DFT results

Task: estimate the vdW-DF-cx result for Si substituting for Sn (site 1 of 2) in SnGe in P-4m2 (1 in 16).
Answer: average DOS within approximately ±0.4 eV of the Fermi level 0.130 states/eV per atom